DFT results

Compound	System	Method	Remark	Lower limit of log10 of the uptake rate on Cu(111) over that on SiO2 (150 °C)	Lower limit of log10 of the uptake rate on Cu(111) over that on SiO2 (250 °C)	Lower limit of log10 of the uptake rate on Cu(111) over that on SiO2 (350 °C)	Upper limit of log10 of the uptake rate on Cu(111) over that on SiO2 (150 °C)	Upper limit of log10 of the uptake rate on Cu(111) over that on SiO2 (250 °C)	Upper limit of log10 of the uptake rate on Cu(111) over that on SiO2 (350 °C)
bare Cu(111) surface relative to amorphous SiO2 with 4.1 OH nm⁻²	initial uptake of HfCl4 after the inhibitor bis(dimethylamino)dimethylsilane (100 Pa; a full layer wherever it stays), precursor at 10 Pa	transition-state theory on optB88-vdW//r2SCAN+rVV10 (no better than guessing on published processes)	r2SCAN+rVV10 missed its lab check on sticking probabilities; first steps on ideal surfaces, not a film's selectivity; one patch of a glass that a learned potential made; the limits are for a further step that takes 1 s or no time; the slab has a lower form; this approach missed its lab check on selectivity; uptake on SiO2 is rough	-8.0	-9.2	-9.7	0.0	0.4	0.9